Relaxed structures from a DFT study of an adlayer of NH on Al/Cu-terminated θ-CuAl2(101)

They can include metastable forms and reference structures, such as a clean host or a free molecule. Learned potentials proposed many of the starting structures, and made any amorphous part.

A slab (Al48Cu24HN), relaxed in rev-vdW-DF2 with the first 30 atoms held:
74
Lattice="12.0884 0 0 -3.0221 11.6434 0 0 0 22.5" pbc="T T F"
Al 3.979 2.763 6
Al 10.023 2.763 6
Al 0.957 6.644 6
Al 7.001 6.644 6
Al -2.065 10.525 6
Al 3.979 10.525 6
Cu 0 1.254 6.348
Cu 6.044 1.254 6.348
Cu 3.022 5.135 6.348
Cu 9.066 5.135 6.348
Cu 0 9.016 6.348
Cu 6.044 9.016 6.348
Al 0.957 3.626 6.696
Al 7.001 3.626 6.696
Al 3.979 7.507 6.696
Al 10.023 7.507 6.696
Al 0.957 11.388 6.696
Al 7.001 11.388 6.696
Al 2.065 1.235 7.896
Al 8.11 1.235 7.896
Al -0.957 5.116 7.896
Al 5.088 5.116 7.896
Al 2.065 8.997 7.896
Al 8.11 8.997 7.896
Cu 3.022 3.607 8.244
Cu 9.066 3.607 8.244
Cu 0 7.488 8.244
Cu 6.044 7.488 8.244
Cu 3.022 11.369 8.244
Cu 9.066 11.369 8.244
Al 5.087 2.091 8.593
Al 11.108 2.089 8.59
Al 2.039 5.954 8.616
Al 8.097 5.961 8.598
Al -0.972 9.849 8.581
Al 5.078 9.849 8.591
Al 3.981 7.447 9.742
Al 10.032 7.46 9.75
Al 0.967 11.322 9.745
Al 7.017 11.333 9.747
Al 0.957 3.562 9.765
Al 7.009 3.581 9.809
Cu 3.012 2.049 10.137
Cu 6.042 5.92 10.133
Cu 3.019 9.796 10.144
Cu 9.062 9.814 10.138
Cu 9.05 2.05 10.152
Cu -0.053 5.921 10.169
Al 0.966 0.507 10.497
Al 7.03 0.468 10.476
Al 3.998 4.406 10.518
Al 0.994 8.246 10.513
Al 7.036 8.241 10.484
Al 9.841 4.434 10.62
Al 5.052 1.949 11.607
Al 11.085 2.008 11.627
Al -0.962 9.773 11.628
Al 2.065 5.898 11.694
Al 5.041 9.75 11.682
Cu 3.04 0.437 12.024
Cu 9.105 0.392 12.017
Cu -0.006 4.321 12.03
Al 7.893 6.054 12.016
Cu 9.137 8.249 12.031
Cu 6.008 4.204 12.105
Cu 3.052 8.192 12.054
Al 1.653 2.529 12.339
Al 5.058 6.867 12.324
Al 1.686 10.304 12.338
Al 7.739 10.289 12.338
Al 7.678 2.4 12.365
Al -1.401 6.412 12.362
N 6.393 5.908 13.199
H 6.471 5.786 14.213

A slab (Al48Cu24HN), relaxed in rev-vdW-DF2 with the first 30 atoms held:
74
Lattice="12.0884 0 0 -3.0221 11.6434 0 0 0 22.5" pbc="T T F"
Al 3.979 2.763 6
Al 10.023 2.763 6
Al 0.957 6.644 6
Al 7.001 6.644 6
Al -2.065 10.525 6
Al 3.979 10.525 6
Cu 0 1.254 6.348
Cu 6.044 1.254 6.348
Cu 3.022 5.135 6.348
Cu 9.066 5.135 6.348
Cu 0 9.016 6.348
Cu 6.044 9.016 6.348
Al 0.957 3.626 6.696
Al 7.001 3.626 6.696
Al 3.979 7.507 6.696
Al 10.023 7.507 6.696
Al 0.957 11.388 6.696
Al 7.001 11.388 6.696
Al 2.065 1.235 7.896
Al 8.11 1.235 7.896
Al -0.957 5.116 7.896
Al 5.088 5.116 7.896
Al 2.065 8.997 7.896
Al 8.11 8.997 7.896
Cu 3.022 3.607 8.244
Cu 9.066 3.607 8.244
Cu 0 7.488 8.244
Cu 6.044 7.488 8.244
Cu 3.022 11.369 8.244
Cu 9.066 11.369 8.244
Al 5.076 2.093 8.575
Al 11.112 2.078 8.599
Al 2.034 5.962 8.59
Al 8.094 5.965 8.588
Al -0.987 9.839 8.595
Al 5.064 9.835 8.595
Al 0.968 3.569 9.731
Al 7.018 3.565 9.748
Al 0.964 11.32 9.748
Al 3.978 7.447 9.752
Al 10.023 7.45 9.763
Al 6.994 11.328 9.753
Cu 3.036 2.041 10.124
Cu 6.023 5.928 10.137
Cu 2.987 9.793 10.142
Cu 9.091 2.021 10.188
Cu -0.039 5.892 10.157
Cu 9.042 9.825 10.159
Al 0.982 0.531 10.459
Al 6.991 0.482 10.527
Al 3.967 4.395 10.494
Al 0.943 8.229 10.511
Al 7.014 8.256 10.521
Al 10.026 4.304 10.558
Al 5.041 2.027 11.642
Al 8.059 5.871 11.636
Al 1.994 5.848 11.668
Al 5.025 9.699 11.651
Al -1.01 9.752 11.662
Al 11.128 1.878 11.874
Cu 3.048 0.424 12.015
Cu 0.001 4.246 12.046
Cu 6.028 4.335 12.023
Cu 3.005 8.163 12.028
Cu 9.082 8.184 12.048
Cu 8.9 0.379 12.082
Al 1.761 2.584 12.292
Al 7.685 2.586 12.314
Al -1.373 6.373 12.338
Al 4.675 6.415 12.341
Al 1.646 10.256 12.34
Al 7.876 10.355 12.33
N 10.725 0.433 13.052
H 10.656 0.569 14.065

A slab (Al48Cu24HN), relaxed in rev-vdW-DF2 with the first 30 atoms held:
74
Lattice="12.0884 0 0 -3.0221 11.6434 0 0 0 22.5" pbc="T T F"
Al 3.979 2.763 6
Al 10.023 2.763 6
Al 0.957 6.644 6
Al 7.001 6.644 6
Al -2.065 10.525 6
Al 3.979 10.525 6
Cu 0 1.254 6.348
Cu 6.044 1.254 6.348
Cu 3.022 5.135 6.348
Cu 9.066 5.135 6.348
Cu 0 9.016 6.348
Cu 6.044 9.016 6.348
Al 0.957 3.626 6.696
Al 7.001 3.626 6.696
Al 3.979 7.507 6.696
Al 10.023 7.507 6.696
Al 0.957 11.388 6.696
Al 7.001 11.388 6.696
Al 2.065 1.235 7.896
Al 8.11 1.235 7.896
Al -0.957 5.116 7.896
Al 5.088 5.116 7.896
Al 2.065 8.997 7.896
Al 8.11 8.997 7.896
Cu 3.022 3.607 8.244
Cu 9.066 3.607 8.244
Cu 0 7.488 8.244
Cu 6.044 7.488 8.244
Cu 3.022 11.369 8.244
Cu 9.066 11.369 8.244
Al 5.075 2.082 8.579
Al 11.107 2.071 8.589
Al 2.051 5.968 8.596
Al 8.091 5.975 8.607
Al -0.968 9.869 8.581
Al 5.062 9.851 8.577
Al 0.919 3.561 9.726
Al 7.022 3.565 9.747
Al 3.949 7.467 9.748
Al 0.964 11.343 9.75
Al 6.995 11.324 9.735
Al 10.045 7.468 9.759
Cu 3.022 2.047 10.114
Cu 5.974 5.919 10.146
Cu 9.066 9.823 10.13
Cu 9.062 2.043 10.154
Cu 0.007 5.93 10.158
Cu 3.014 9.832 10.155
Al 0.966 0.546 10.512
Al 7.031 0.501 10.49
Al 9.951 4.411 10.48
Al 0.957 8.338 10.472
Al 7.027 8.321 10.459
Al 3.996 4.369 10.636
Al 5.094 1.979 11.632
Al 11.135 1.965 11.687
Al 8.061 5.982 11.693
Al -0.99 9.828 11.658
Al 5.067 9.803 11.661
Al 1.796 6.12 11.92
Cu 9.101 0.424 12.033
Cu -0.167 4.281 12.004
Cu 6.174 4.343 12.018
Cu 9.116 8.249 12.029
Cu 3.028 0.533 12.054
Cu 3.043 8.238 12.051
N 2.884 4.601 12.248
Al 1.908 2.884 12.277
Al 5.194 7.004 12.291
Al 1.667 10.36 12.339
Al 7.848 10.425 12.33
Al 7.739 2.508 12.361
Al -1.339 6.459 12.354
H 3.526 4.755 13.043

A slab (Al48Cu24HN), relaxed in rev-vdW-DF2 with the first 30 atoms held:
74
Lattice="12.0884 0 0 -3.0221 11.6434 0 0 0 22.5" pbc="T T F"
Al 3.979 2.763 6
Al 10.023 2.763 6
Al 0.957 6.644 6
Al 7.001 6.644 6
Al -2.065 10.525 6
Al 3.979 10.525 6
Cu 0 1.254 6.348
Cu 6.044 1.254 6.348
Cu 3.022 5.135 6.348
Cu 9.066 5.135 6.348
Cu 0 9.016 6.348
Cu 6.044 9.016 6.348
Al 0.957 3.626 6.696
Al 7.001 3.626 6.696
Al 3.979 7.507 6.696
Al 10.023 7.507 6.696
Al 0.957 11.388 6.696
Al 7.001 11.388 6.696
Al 2.065 1.235 7.896
Al 8.11 1.235 7.896
Al -0.957 5.116 7.896
Al 5.088 5.116 7.896
Al 2.065 8.997 7.896
Al 8.11 8.997 7.896
Cu 3.022 3.607 8.244
Cu 9.066 3.607 8.244
Cu 0 7.488 8.244
Cu 6.044 7.488 8.244
Cu 3.022 11.369 8.244
Cu 9.066 11.369 8.244
Al 5.072 2.091 8.567
Al 11.128 2.077 8.594
Al 2.057 5.975 8.582
Al 8.088 5.965 8.577
Al -0.959 9.854 8.612
Al 5.083 9.851 8.587
Al 0.965 3.589 9.733
Al 10.013 7.447 9.718
Al 7.011 3.571 9.752
Al 3.995 7.445 9.764
Al 7.028 11.318 9.766
Al 0.986 11.353 9.777
Cu 9.066 2.047 10.141
Cu -0.016 5.921 10.129
Cu 6.038 5.93 10.137
Cu 3.011 2.049 10.157
Cu 3.02 9.808 10.156
Cu 9.108 9.829 10.2
Al 0.952 0.534 10.466
Al 7.038 0.49 10.511
Al 3.991 4.395 10.494
Al 10.017 4.4 10.503
Al 0.945 8.249 10.467
Al 7.004 8.27 10.507
Al 5.103 2.053 11.579
Al 11.093 2.025 11.673
Al 2.022 5.872 11.66
Al 8.056 5.876 11.668
Al 5.051 9.769 11.672
Al -1.032 9.544 11.822
Cu 9.106 0.441 12.034
Cu -0.012 4.347 12.026
Cu 6.081 4.322 12.03
Cu 3.084 8.152 12.025
Cu 9.02 8.16 12.049
Cu 3.047 0.58 12.054
Al 1.674 2.636 12.314
Al 7.756 2.559 12.342
Al -1.327 6.473 12.31
Al 4.713 6.387 12.359
Al 1.722 10.157 12.351
Al 7.706 10.286 12.359
N 0.011 10.514 13.065
H -0.189 10.584 14.065

A slab (Al48Cu24H3N3), relaxed in rev-vdW-DF2 with the first 30 atoms held:
78
Lattice="12.0884 0 0 -3.0221 11.6434 0 0 0 22.5" pbc="T T F"
Al 3.979 2.763 6
Al 10.023 2.763 6
Al 0.957 6.644 6
Al 7.001 6.644 6
Al -2.065 10.525 6
Al 3.979 10.525 6
Cu 0 1.254 6.348
Cu 6.044 1.254 6.348
Cu 3.022 5.135 6.348
Cu 9.066 5.135 6.348
Cu 0 9.016 6.348
Cu 6.044 9.016 6.348
Al 0.957 3.626 6.696
Al 7.001 3.626 6.696
Al 3.979 7.507 6.696
Al 10.023 7.507 6.696
Al 0.957 11.388 6.696
Al 7.001 11.388 6.696
Al 2.065 1.235 7.896
Al 8.11 1.235 7.896
Al -0.957 5.116 7.896
Al 5.088 5.116 7.896
Al 2.065 8.997 7.896
Al 8.11 8.997 7.896
Cu 3.022 3.607 8.244
Cu 9.066 3.607 8.244
Cu 0 7.488 8.244
Cu 6.044 7.488 8.244
Cu 3.022 11.369 8.244
Cu 9.066 11.369 8.244
Al 5.05 2.092 8.587
Al 11.121 2.078 8.569
Al 2.018 5.947 8.623
Al 8.083 5.971 8.597
Al -0.971 9.838 8.585
Al 5.063 9.853 8.568
Al 0.985 11.322 9.719
Al 6.983 11.359 9.703
Al 0.962 3.54 9.792
Al 6.994 3.574 9.771
Al 3.995 7.443 9.757
Al 10.041 7.454 9.756
Cu 2.968 1.988 10.144
Cu 5.973 5.889 10.142
Cu 3.023 9.796 10.116
Cu 9.07 9.777 10.136
Cu 9.044 2.11 10.171
Cu -0.045 5.906 10.167
Al 6.969 0.521 10.45
Al 1.018 0.348 10.481
Al 0.99 8.215 10.467
Al 6.959 8.288 10.496
Al 3.748 4.375 10.636
Al 10.112 4.361 10.636
Al 11.133 1.847 11.556
Al 4.943 1.933 11.626
Al 5.039 9.826 11.629
Al -0.985 9.579 11.831
Al 7.778 5.997 11.9
Cu 3.057 0.235 12.004
Cu 9.001 0.482 12.004
Cu 5.934 4.262 12.024
Al 1.84 6.034 11.986
Cu 3.101 8.214 12.02
Cu 0.195 3.996 12.125
Cu 8.783 8.3 12.081
N 9.492 5.237 12.288
Al 1.749 10.251 12.306
Al 7.724 10.507 12.272
Al 1.673 2.158 12.439
Al 7.503 2.408 12.359
Al 4.597 6.339 12.374
Al -1.075 6.463 12.47
H 9.406 4.527 13.034
N -1.527 8.187 13.02
N 0.444 5.677 13.223
H -1.553 8.395 14.025
H 0.622 5.537 14.221

A slab (Al48Cu24H3N3), relaxed in rev-vdW-DF2 with the first 30 atoms held:
78
Lattice="12.0884 0 0 -3.0221 11.6434 0 0 0 22.5" pbc="T T F"
Al 3.979 2.763 6
Al 10.023 2.763 6
Al 0.957 6.644 6
Al 7.001 6.644 6
Al -2.065 10.525 6
Al 3.979 10.525 6
Cu 0 1.254 6.348
Cu 6.044 1.254 6.348
Cu 3.022 5.135 6.348
Cu 9.066 5.135 6.348
Cu 0 9.016 6.348
Cu 6.044 9.016 6.348
Al 0.957 3.626 6.696
Al 7.001 3.626 6.696
Al 3.979 7.507 6.696
Al 10.023 7.507 6.696
Al 0.957 11.388 6.696
Al 7.001 11.388 6.696
Al 2.065 1.235 7.896
Al 8.11 1.235 7.896
Al -0.957 5.116 7.896
Al 5.088 5.116 7.896
Al 2.065 8.997 7.896
Al 8.11 8.997 7.896
Cu 3.022 3.607 8.244
Cu 9.066 3.607 8.244
Cu 0 7.488 8.244
Cu 6.044 7.488 8.244
Cu 3.022 11.369 8.244
Cu 9.066 11.369 8.244
Al 5.067 2.084 8.581
Al 11.094 2.07 8.571
Al 2.021 5.949 8.637
Al 8.068 5.949 8.59
Al -0.967 9.855 8.578
Al 5.07 9.865 8.565
Al 0.974 3.52 9.73
Al 3.995 7.467 9.726
Al 10.009 7.486 9.716
Al 0.969 11.324 9.717
Al 7.005 11.357 9.726
Al 6.975 3.575 9.814
Cu 2.979 1.985 10.135
Cu 3.027 9.8 10.116
Cu 9.084 9.809 10.136
Cu 9.019 2.084 10.179
Cu -0.09 5.914 10.194
Cu 6.019 5.904 10.16
Al 6.985 0.48 10.441
Al 0.987 8.287 10.447
Al 0.966 0.409 10.529
Al 3.96 4.345 10.496
Al 6.996 8.244 10.509
Al 9.95 4.371 10.649
Al 4.949 1.859 11.637
Al 11.106 1.97 11.586
Al 2.051 5.929 11.696
Al 5.02 9.76 11.666
Al -0.948 9.585 11.888
Cu 2.986 0.302 12.037
Cu 9.034 0.424 12.001
Cu 0.192 4.254 11.989
Cu 3.013 8.225 12.025
Cu 5.896 4.137 12.114
Cu 8.886 8.327 12.053
Al 7.624 6.158 12.161
N 9.283 5.244 12.31
Al -1.259 6.425 12.307
Al 4.769 6.633 12.322
Al 1.753 10.351 12.293
Al 7.714 10.431 12.296
Al 7.49 2.28 12.383
Al 1.676 2.388 12.371
H 9.282 4.509 13.034
N -1.437 8.122 13.05
N 6.156 5.84 13.289
H -1.491 8.27 14.062
H 6.167 5.714 14.305

A slab (Al48Cu24H3N3), relaxed in rev-vdW-DF2 with the first 30 atoms held:
78
Lattice="12.0884 0 0 -3.0221 11.6434 0 0 0 22.5" pbc="T T F"
Al 3.979 2.763 6
Al 10.023 2.763 6
Al 0.957 6.644 6
Al 7.001 6.644 6
Al -2.065 10.525 6
Al 3.979 10.525 6
Cu 0 1.254 6.348
Cu 6.044 1.254 6.348
Cu 3.022 5.135 6.348
Cu 9.066 5.135 6.348
Cu 0 9.016 6.348
Cu 6.044 9.016 6.348
Al 0.957 3.626 6.696
Al 7.001 3.626 6.696
Al 3.979 7.507 6.696
Al 10.023 7.507 6.696
Al 0.957 11.388 6.696
Al 7.001 11.388 6.696
Al 2.065 1.235 7.896
Al 8.11 1.235 7.896
Al -0.957 5.116 7.896
Al 5.088 5.116 7.896
Al 2.065 8.997 7.896
Al 8.11 8.997 7.896
Cu 3.022 3.607 8.244
Cu 9.066 3.607 8.244
Cu 0 7.488 8.244
Cu 6.044 7.488 8.244
Cu 3.022 11.369 8.244
Cu 9.066 11.369 8.244
Al 5.085 2.095 8.572
Al 11.118 2.098 8.564
Al 2.049 5.95 8.56
Al 8.076 5.956 8.57
Al 5.058 9.834 8.614
Al -0.98 9.852 8.615
Al 0.959 3.567 9.724
Al 7.022 3.572 9.736
Al 3.958 7.418 9.796
Al 10.032 7.423 9.757
Al 1.008 11.341 9.788
Al 7.024 11.349 9.762
Cu 3.018 2.04 10.101
Cu 9.062 2.058 10.116
Cu -0.019 5.94 10.161
Cu 5.996 5.926 10.164
Cu 3.015 9.761 10.17
Cu 9.011 9.764 10.182
Al 4.038 4.299 10.425
Al 10.053 4.351 10.45
Al 1.011 0.512 10.462
Al 7.065 0.453 10.475
Al 0.992 8.224 10.555
Al 6.904 8.241 10.601
Al 11.133 1.988 11.614
Al 2.029 5.724 11.556
Al 8.04 5.807 11.562
Al 5.06 1.929 11.65
Cu 3.039 0.52 12.026
Cu 9.148 0.538 12.023
Cu 6.088 4.215 12.001
Cu 0.01 4.277 12.015
Cu 9.128 8.117 12.007
Al -1.279 9.994 11.996
Cu 3.112 7.975 12.117
N 0.322 8.98 12.216
N 6.178 8.996 12.244
Al 4.664 10.14 12.212
Al 7.726 2.489 12.342
Al 1.71 2.574 12.318
Al 4.533 6.024 12.435
Al -1.509 6.189 12.382
Al 7.647 10.305 12.372
Al 1.665 10.376 12.393
H 0.248 8.248 12.937
H 6.147 8.243 12.947
N 3.183 9.71 13.279
H 3.224 9.572 14.294

A slab (Al48Cu24H6N6), relaxed in rev-vdW-DF2 with the first 30 atoms held:
84
Lattice="12.0884 0 0 -3.0221 11.6434 0 0 0 22.5" pbc="T T F"
Al 3.979 2.763 6
Al 10.023 2.763 6
Al 0.957 6.644 6
Al 7.001 6.644 6
Al -2.065 10.525 6
Al 3.979 10.525 6
Cu 0 1.254 6.348
Cu 6.044 1.254 6.348
Cu 3.022 5.135 6.348
Cu 9.066 5.135 6.348
Cu 0 9.016 6.348
Cu 6.044 9.016 6.348
Al 0.957 3.626 6.696
Al 7.001 3.626 6.696
Al 3.979 7.507 6.696
Al 10.023 7.507 6.696
Al 0.957 11.388 6.696
Al 7.001 11.388 6.696
Al 2.065 1.235 7.896
Al 8.11 1.235 7.896
Al -0.957 5.116 7.896
Al 5.088 5.116 7.896
Al 2.065 8.997 7.896
Al 8.11 8.997 7.896
Cu 3.022 3.607 8.244
Cu 9.066 3.607 8.244
Cu 0 7.488 8.244
Cu 6.044 7.488 8.244
Cu 3.022 11.369 8.244
Cu 9.066 11.369 8.244
Al 5.079 2.095 8.56
Al 11.123 2.095 8.56
Al 2.031 5.955 8.566
Al 8.075 5.955 8.566
Al -1.014 9.831 8.62
Al 5.03 9.831 8.62
Al 0.957 3.591 9.672
Al 7.001 3.591 9.672
Al 3.947 7.425 9.773
Al 9.992 7.424 9.773
Al 0.993 11.334 9.758
Al 7.038 11.334 9.758
Cu 3.059 2.012 10.106
Cu 9.103 2.012 10.106
Cu -0.072 5.95 10.187
Cu 5.972 5.95 10.186
Cu 2.956 9.771 10.204
Cu 9 9.77 10.203
Al 3.987 4.277 10.433
Al 10.032 4.277 10.433
Al 0.958 0.466 10.479
Al 7.002 0.466 10.479
Al 0.909 8.277 10.639
Al 6.953 8.277 10.639
Al 1.968 5.712 11.546
Al 8.013 5.712 11.546
Al 5.072 1.849 11.87
Al 11.116 1.849 11.871
Cu -0.061 4.172 11.964
Cu 5.983 4.172 11.964
Cu 2.789 0.584 12.054
Cu 8.833 0.584 12.054
Cu 3.098 7.887 12.08
Cu 9.143 7.886 12.081
Al -1.357 10.021 12.136
Al 4.687 10.02 12.136
Al 1.806 2.779 12.225
Al 7.849 2.779 12.226
N 0.317 9.134 12.324
N 6.361 9.134 12.325
Al -1.539 5.985 12.453
Al 4.505 5.986 12.452
Al 1.839 10.337 12.496
Al 7.884 10.337 12.497
H 0.251 8.397 13.047
H 6.297 8.397 13.047
N 4.528 0.444 13.05
N 10.572 0.444 13.051
N 3.315 9.506 13.296
N 9.359 9.506 13.296
H 4.477 0.647 14.055
H 10.522 0.647 14.055
H 3.427 9.31 14.295
H 9.472 9.309 14.295

A slab (Al48Cu24H6N6), relaxed in rev-vdW-DF2 with the first 30 atoms held:
84
Lattice="12.0884 0 0 -3.0221 11.6434 0 0 0 22.5" pbc="T T F"
Al 3.979 2.763 6
Al 10.023 2.763 6
Al 0.957 6.644 6
Al 7.001 6.644 6
Al -2.065 10.525 6
Al 3.979 10.525 6
Cu 0 1.254 6.348
Cu 6.044 1.254 6.348
Cu 3.022 5.135 6.348
Cu 9.066 5.135 6.348
Cu 0 9.016 6.348
Cu 6.044 9.016 6.348
Al 0.957 3.626 6.696
Al 7.001 3.626 6.696
Al 3.979 7.507 6.696
Al 10.023 7.507 6.696
Al 0.957 11.388 6.696
Al 7.001 11.388 6.696
Al 2.065 1.235 7.896
Al 8.11 1.235 7.896
Al -0.957 5.116 7.896
Al 5.088 5.116 7.896
Al 2.065 8.997 7.896
Al 8.11 8.997 7.896
Cu 3.022 3.607 8.244
Cu 9.066 3.607 8.244
Cu 0 7.488 8.244
Cu 6.044 7.488 8.244
Cu 3.022 11.369 8.244
Cu 9.066 11.369 8.244
Al 5.054 2.095 8.565
Al 11.137 2.086 8.576
Al 2.034 5.953 8.567
Al 8.094 5.973 8.553
Al -1.009 9.821 8.626
Al 5.047 9.844 8.601
Al 0.972 3.586 9.713
Al 6.991 3.582 9.684
Al 3.965 7.434 9.76
Al 10.022 7.4 9.793
Al 0.999 11.338 9.788
Al 7.036 11.329 9.758
Cu 9.072 2.003 10.105
Cu 3.003 2.064 10.113
Cu 6.031 5.99 10.147
Cu -0.012 5.888 10.213
Cu 2.963 9.731 10.171
Cu 9.011 9.763 10.219
Al 3.979 4.399 10.384
Al 1.053 0.408 10.47
Al 6.975 0.457 10.501
Al 10.078 4.222 10.465
Al 0.919 8.164 10.631
Al 6.913 8.337 10.65
Al 8.058 5.741 11.495
Al 5.042 2.003 11.656
Al 11.106 1.782 11.808
Al 1.997 5.671 11.778
Cu 6.012 4.271 11.934
Cu 3.081 0.518 12.023
Cu -0.12 4.075 12.036
Cu 8.81 0.589 12.064
Cu 3.07 7.947 12.069
Cu 9.133 7.913 12.086
Al -1.318 10.076 12.223
Al 4.61 10.062 12.18
Al 1.889 2.566 12.34
Al 7.756 2.726 12.268
N 0.225 8.977 12.265
Al -1.545 5.996 12.429
Al 4.618 6.152 12.373
N 6.302 9.17 12.351
Al 1.623 10.322 12.4
Al 7.864 10.328 12.51
N 10.554 0.434 13.036
N 1.688 4.282 13.041
H 0.168 8.223 12.966
H 6.251 8.417 13.06
N 9.348 9.524 13.312
N 3.145 9.66 13.279
H 10.529 0.667 14.035
H 1.581 4.442 14.046
H 9.441 9.319 14.311
H 3.188 9.482 14.287

A slab (Al48Cu24H6N6), relaxed in rev-vdW-DF2 with the first 30 atoms held:
84
Lattice="12.0884 0 0 -3.0221 11.6434 0 0 0 22.5" pbc="T T F"
Al 3.979 2.763 6
Al 10.023 2.763 6
Al 0.957 6.644 6
Al 7.001 6.644 6
Al -2.065 10.525 6
Al 3.979 10.525 6
Cu 0 1.254 6.348
Cu 6.044 1.254 6.348
Cu 3.022 5.135 6.348
Cu 9.066 5.135 6.348
Cu 0 9.016 6.348
Cu 6.044 9.016 6.348
Al 0.957 3.626 6.696
Al 7.001 3.626 6.696
Al 3.979 7.507 6.696
Al 10.023 7.507 6.696
Al 0.957 11.388 6.696
Al 7.001 11.388 6.696
Al 2.065 1.235 7.896
Al 8.11 1.235 7.896
Al -0.957 5.116 7.896
Al 5.088 5.116 7.896
Al 2.065 8.997 7.896
Al 8.11 8.997 7.896
Cu 3.022 3.607 8.244
Cu 9.066 3.607 8.244
Cu 0 7.488 8.244
Cu 6.044 7.488 8.244
Cu 3.022 11.369 8.244
Cu 9.066 11.369 8.244
Al 5.085 2.101 8.566
Al 11.126 2.095 8.575
Al 2.05 5.955 8.608
Al 8.091 5.957 8.57
Al -1.013 9.829 8.626
Al 5.053 9.839 8.597
Al 0.969 3.586 9.715
Al 7.007 3.611 9.742
Al 7.037 11.34 9.742
Al 9.989 7.424 9.784
Al 3.989 7.458 9.773
Al 0.998 11.33 9.775
Cu 3.008 2.031 10.082
Cu 9.088 2.023 10.11
Cu 6.041 5.955 10.115
Cu -0.102 5.906 10.201
Cu 2.974 9.747 10.163
Cu 9.018 9.785 10.215
Al 3.988 4.35 10.417
Al 1.018 0.446 10.472
Al 7.011 0.449 10.462
Al 9.869 4.313 10.536
Al 0.9 8.224 10.592
Al 6.949 8.302 10.648
Al 5.044 1.919 11.589
Al 1.994 5.741 11.627
Al 11.118 1.849 11.808
Cu 3.058 0.539 12.028
Cu 8.86 0.554 12.025
Cu 5.907 4.142 12.011
Cu -0.037 4.175 11.999
Al 7.778 5.87 11.967
Cu 3.052 7.984 12.061
Cu 9.167 7.953 12.076
Al 4.626 10.05 12.162
Al -1.306 10.098 12.226
Al 1.724 2.562 12.285
Al 7.698 2.603 12.276
Al 4.71 6.307 12.276
N 0.231 8.988 12.257
N 6.329 9.183 12.343
Al 1.621 10.347 12.401
Al 10.489 5.978 12.482
Al 7.884 10.356 12.497
H 0.178 8.222 12.945
N 10.591 0.469 13.023
H 6.319 8.44 13.063
N 6.275 5.841 13.192
N 9.363 9.556 13.317
N 3.154 9.683 13.271
H 10.538 0.693 14.022
H 6.342 5.624 14.192
H 9.45 9.351 14.317
H 3.2 9.509 14.279

A slab (Al48Cu24H6N6), relaxed in rev-vdW-DF2 with the first 30 atoms held:
84
Lattice="12.0884 0 0 -3.0221 11.6434 0 0 0 22.5" pbc="T T F"
Al 3.979 2.763 6
Al 10.023 2.763 6
Al 0.957 6.644 6
Al 7.001 6.644 6
Al -2.065 10.525 6
Al 3.979 10.525 6
Cu 0 1.254 6.348
Cu 6.044 1.254 6.348
Cu 3.022 5.135 6.348
Cu 9.066 5.135 6.348
Cu 0 9.016 6.348
Cu 6.044 9.016 6.348
Al 0.957 3.626 6.696
Al 7.001 3.626 6.696
Al 3.979 7.507 6.696
Al 10.023 7.507 6.696
Al 0.957 11.388 6.696
Al 7.001 11.388 6.696
Al 2.065 1.235 7.896
Al 8.11 1.235 7.896
Al -0.957 5.116 7.896
Al 5.088 5.116 7.896
Al 2.065 8.997 7.896
Al 8.11 8.997 7.896
Cu 3.022 3.607 8.244
Cu 9.066 3.607 8.244
Cu 0 7.488 8.244
Cu 6.044 7.488 8.244
Cu 3.022 11.369 8.244
Cu 9.066 11.369 8.244
Al 5.072 2.072 8.539
Al 11.123 2.079 8.556
Al 2.044 5.964 8.607
Al 8.079 5.966 8.612
Al -0.95 9.846 8.625
Al 5.086 9.863 8.572
Al 0.996 11.342 9.732
Al 7.03 11.345 9.722
Al 6.988 3.547 9.768
Al 0.942 3.551 9.776
Al 4.029 7.465 9.808
Al 10.06 7.452 9.774
Cu 9.045 2.093 10.147
Cu 3.029 9.804 10.111
Cu 9.061 9.817 10.149
Cu 2.986 2.058 10.163
Cu -0.038 5.868 10.152
Cu 6.024 5.888 10.171
Al 1.012 0.445 10.408
Al 7.116 0.409 10.398
Al 1.028 8.211 10.446
Al 3.918 4.373 10.562
Al 9.909 4.449 10.592
Al 6.911 8.294 10.588
Al 5.099 1.929 11.446
Al 11.102 1.922 11.496
Al -0.909 9.562 11.805
Cu 9.172 0.441 11.989
Cu 3.08 0.51 12.012
Cu 3.083 8.197 11.997
Al 4.946 9.921 11.99
Cu 0.015 4.132 12.059
Cu 6.128 4.108 12.055
Al 1.646 6.168 12.148
Cu 9.088 8.333 12.051
Al 7.688 6.263 12.23
N 3.212 5.083 12.264
N 9.266 5.184 12.294
Al 2.008 10.522 12.328
Al 1.474 2.237 12.413
Al 7.586 2.199 12.406
Al 4.67 6.358 12.351
Al -1.394 6.519 12.411
Al 7.712 10.313 12.355
H 3.169 4.288 12.921
H 9.239 4.42 12.988
N 0.259 10.435 13.015
N 0.151 5.828 13.247
N 3.482 9.849 13.22
N 6.196 5.785 13.284
H 0.033 10.505 14.011
H 3.569 9.682 14.226
H 0.2 5.649 14.255
H 6.229 5.599 14.291
